According to PBEsol, Al2Te3 [Imm2] has a hole eff. mass (directional harmonic avg.) of 0.638 mₑ.
At the HSE06 level, ullmannite-type IrBiS (uniaxial strain ∥ [001]: -3.6%, transverse dimensions constant) (remark: doubtful) shows a hole eff. mass (directional harmonic avg.) of 0.356 mₑ.
At the HSE06 level, BeSiP2 [Amm2] (remark: doubtful) shows a hole eff. mass (directional harmonic avg.) of 0.463 mₑ.
At the PBEsol level, C16H30Si2 [P-1] (external pressure of 2 GPa) shows a hole eff. mass (directional harmonic avg.) of 2.667 mₑ.
According to PBEsol, Y2C3N6 [C2/m] (+2.4% biaxial strain in the (001) plane) (remark: doubtful) has a hole eff. mass (directional harmonic avg.) of 1.457 mₑ.
According to PBEsol, β-Li3TaO4 [C2/c] (external pressure of 2.5 GPa) (remark: doubtful) has a hole eff. mass (directional harmonic avg.) of 1.779 mₑ.
According to revTPSS, BaSrScNbO6 [R3] (remark: doubtful) has a hole eff. mass (directional harmonic avg.) of 2.498 mₑ.
According to HSE06, Cs6TeSO8F2 [F-43m] ((111) plane strained biaxially by +3%) (remark: doubtful) has a hole eff. mass (directional harmonic avg.) of 4.833 mₑ.
According to HLE17, Mg5ZnSe3Te3 [P3m1] ((11-20) plane strained biaxially by +0.75%) has a hole eff. mass (directional harmonic avg.) of 0.600 mₑ.
According to MS0, BaNiS2O8 [R-3] (remark: doubtful) has a hole eff. mass (directional harmonic avg.) of 2.568 mₑ.
At the mBEEF level, HfVO4 [C2/m] (remark: doubtful) shows a hole eff. mass (directional harmonic avg.) of 4.066 mₑ.
At the vdW-DF3-opt2 level, Al4As3Sb [I-42m] shows a hole eff. mass (directional harmonic avg.) of 0.202 mₑ and a total-energy difference E − E(ordered P-4m2) of -1.589 meV atom⁻¹.
According to PBEsol, Na2Sb2SeS3 [C2/m] (remark: doubtful) has a hole eff. mass (directional harmonic avg.) of 0.908 mₑ.
According to AK13, ilmenite-type MgSiO3 (-4.5% [1-100] uniaxial strain) has a hole eff. mass (directional harmonic avg.) of 1.598 mₑ.
According to PBEsol, scheelite-type SrMoO4 [I4_1/a] (external pressure of 16 GPa) (remark: doubtful: two programs disagree under PBEsol) has a hole eff. mass (directional harmonic avg.) of 2.207 mₑ.
At the r2SCAN+D3(BJ) level, C5FeO5 [C2/c] (external pressure of 2 GPa) (remark: doubtful) shows a hole eff. mass (directional harmonic avg.) of 5.460 mₑ.
According to r2SCAN+D3(BJ)-ATM, C8H26Al2N4 [P-1] has a hole eff. mass (directional harmonic avg.) of 2.994 mₑ.
At the r²SCAN level, SrAgTeBr [P4/nmm] shows a hole eff. mass (directional harmonic avg.) of 0.655 mₑ.
At the PBEsol level, Li3SbS3 [R-3] (-2% biaxial strain in the (0001) plane) shows a hole eff. mass (directional harmonic avg.) of 0.928 mₑ, an energy difference ΔE with respect to the unstrained lattice of 3.762 meV atom⁻¹ and an average in-plane stress (tensile positive) of -1.471 GPa.
According to r2SCAN+D3(BJ), AlBiO3 [C2/m] (+2% biaxial strain in the (001) plane) (remark: doubtful) has a hole eff. mass (directional harmonic avg.) of 2.428 mₑ.
At the rev-vdW-DF2 level, As2SSe2 [R-3m] shows a hole eff. mass (directional harmonic avg.) of 0.199 mₑ, a G_H of 27.63 GPa, a Young's modulus (Voigt–Reuss–Hill average) of 67.85 GPa, a single-crystal elastic constant C11 of 120.3 GPa and a single-crystal elastic constant C12 of 26.87 GPa.
According to SCAN, Cd2B2SiO7 [P-421m] has a hole eff. mass (directional harmonic avg.) of 3.934 mₑ.
According to r2SCAN+rVV10, W2Mo2Se3Te5 [Cm] (external pressure of 2 GPa) has a hole eff. mass (directional harmonic avg.) of 1.103 mₑ.
At the r²SCAN level, PbTiAs2O8 [C2/m] (+1.5% biaxial strain in the (010) plane) (remark: doubtful) shows a hole eff. mass (directional harmonic avg.) of 1.223 mₑ.